First-principles data

We ran DFT (r2SCAN) on Y4AlGa3O12 (space group P-1) (remark: doubtful) and found that its reciprocal of the direction-averaged inverse hole effective mass is 3.090 m₀.
When W on the Ga site in Ga2S2Te (space group I41md) (1 in 16) is calculated with hybrid DFT (HSE06), the a is 7.210 Å, the length of lattice vector c is 10.29 Å, the doped-site bond distance d_avg, averaged over the 4 nearest neighbours is 2.408 Å and the change in cell volume per atom is 1.428 %.
We ran DFT (r2SCAN) on Pd on the Cu site in CaCu2SiS4 (space group I-42m) (1 in 8) and found that its a is 5.990 Å, its length of lattice vector c is 8.693 Å, its doped-site bond distance d_avg, averaged over the 4 nearest neighbours is 2.424 Å and its change in cell volume per atom is -0.315 %.
We ran DFT (r2SCAN) on the neutral Cl self-interstitial in KTlCl2 (space group R-3m) (28-atom cell) and found that its net magnetic moment of the simulation cell (spin only) is 1 μB and its maximum spin magnetic moment on a single atom is 0.172 μB.